Computed values

RPA on r²SCAN's orbitals gives an added Mo atom in a-TiO2 (q = +6 e, averaged over the simulation cells) (remark: not checked against measurements; a learned potential made the glass; a saddle is unconfirmed; a lower path may be missing; from 1 of 3 cells) a shift relative to r2SCAN in the migration barrier over 10 Å from the lowest site of -0.13 eV.